DFT results

At the r2SCAN+rVV10 level, a substrate-free HfO2 film 6 cation layers thick, cut parallel to the (-111) plane of the monoclinic P21/c crystal (2×1 cell, bare, doped with 2 La for Hf and 1 O vacancy per 87 Å² cell, dopants in the middle layers) (remark: not checked against measurements) shows a mean La ECoN of 6.1, an average nearest-neighbor bond length of La of 2.368 Å, an avg. La partial charge (Bader) of 2.13 e, a minimum distance between lanthanum atoms of 3.76 Å, a d_min(La–V_O) of 1.59 Å and a change in bond vectors far from the dopant atoms (mean) of 0.02 Å.
According to r2SCAN+rVV10, a substrate-free ZrO2 film 6 cation layers thick, cut parallel to the (111) plane of the monoclinic P21/c crystal (bare, doped with 1 La for Zr and 1 interstitial H per 49 Å² cell, dopants in the second cation layer) (remark: not checked against measurements) has a mean La ECoN of 7.0, an average nearest-neighbor bond length of La of 2.444 Å, an avg. La partial charge (Bader) of 2.18 e, a min. La–H dist. of 3.71 Å and a change in bond vectors far from the dopant atoms (mean) of 0.01 Å.
At the r2SCAN+rVV10 level, a substrate-free Hf0.5Zr0.5O2 film 6 cation layers thick, cut parallel to the (-111) plane of the monoclinic P21/c crystal (Hf and Zr in alternate planes, 2×1 cell, bare, doped with 2 La for Hf and 1 O vacancy per 88 Å² cell, dopants in the outermost cation layer) (remark: not checked against measurements) shows a mean La ECoN of 5.45, an average nearest-neighbor bond length of La of 2.375 Å, an avg. La partial charge (Bader) of 2.15 e, a minimum distance between lanthanum atoms of 3.85 Å, a d_min(La–V_O) of 2.04 Å and a change in bond vectors far from the dopant atoms (mean) of 0.01 Å.